Ir(111) bearing 3.9 terrace F per nm², etch step *IrF4 + *F → IrF5(g) (the Ir is an adatom, and takes F from the terrace), A = 1.02 nm² per surface cell; RPBE//r2SCAN+rVV10 (remark: not checked against measurements; the open-shell product is less sure); overall barrier including desorption (largest rise from any state to a later one) 1.79 eV
inward diffusion of O at the Ru/Si-terminated CsCl-type RuSi(110) surface, 1.4 O atoms/nm², from the lowest-energy site within 2.15 Å below the surface to the lowest-energy site at a depth of 2.15–4.3 Å; r2SCAN+rVV10 on rescaled rev-vdW-DF2 geometries (remark: not checked against measurements); zero-point-exclusive overall barrier height 0.88 eV
chlorine-terminated Si(110) surface, reaction GeH4(g) + Cl* → GeH3* + HCl(g) (exchange with a surface group; the two bonds swap partners) at a surface Si atom, lateral cell area of 1.25 nm²; r2SCAN+rVV10 (remark: not checked against measurements; includes a rearrangement after desorption; includes the strain of a crowded layer); overall energy barrier including desorption (largest rise from any state to a later one) 3.54 eV
Cl-covered Si(001)-2×1, with one Ge atom just under the site, reaction SiH4(g) + Cl* → H* + SiH3Cl(g) (exchange with a surface group; the two bonds swap partners) at a surface Si atom, 2.36 nm² cell; RPBE//r2SCAN+rVV10 (remark: not checked against measurements; includes a rearrangement after desorption); overall energy barrier including desorption (largest rise from any state to a later one) 2.14 eV